Simulation summary

With DFT-PBEsol, we obtain for B6N3AsP2 (Cm) (+2% biaxial strain in the (001) plane) a theoretical band-gap energy of 0.00 eV. Calculations on Bi2FeAlO6 (#146) with LDA+U (remark: not the ground state) yield a magnetic moment per atom of 0.50 Bohr magnetons per atom. Calculations on VMnZnAl9 (#187) with SevenNet-0 (machine-learned potential) yield a ΔHf of -0.14 eV/atom. Calculations on HfSiP2Cl2 (#6) (P = 0.5 GPa) with rev-vdW-DF2 yield a density of states within about 0.2 eV of the Fermi energy of 0.184 states/eV per atom. With DFT-PBEsol, we obtain for Ti6AlSiC4 (P-6m2) (+3% biaxial strain in the (0001) plane, other dimensions held) an average nearest-neighbor distance of 2.239 Å, a min. Si–1NN distance of 2.727 Å and a d_max from Si to its first coordination shell of 2.727 Å. Calculations on LuCoMnO4 (#160) (-4.5% (0001) biaxial strain) with WC yield a magnetic moment per atom of 0.95 Bohr magnetons per atom. With MACE-MPA-0 (machine-learned potential), we obtain for cristobalite-type germania (#92) a GH of 24.54 GPa, a Young's modulus E in the Hill approximation of 50.42 GPa, an elastic tensor component C11 of 48.53 GPa, an elastic tensor component C12 of 1.88 GPa, an elastic tensor component C13 of 6.25 GPa and an elastic tensor component C33 of 35.08 GPa. When GeO2 (amorphous, vitreous) is measured, the Young's modulus is 43.3 GPa (298 K). When GeO2 (rutile structure, P42/mnm) is measured, the shear modulus is 150.8 GPa (298 K, isotropic average). Calculations on ZrTaN2 (#123) with DFT-PBEsol yield an atomic volume of 11.1 Å³ per atom.